CaLaSi2 (space group Cmcm), (001) surface, 16.4 Å film | PBEsol | surface energy σ: 1.11 J/m^2